First-principles data

HfZrZn$_2$ (space group P4/mmm) was studied in PET-OMAD-S (machine-learned potential), where its average volume per atom equals 17.6 Å³/atom.
Within r2SCAN meta-GGA, HfAgSn (space group P6$_3$mc) is found to have an average volume per atom of 20.2 Å³/atom.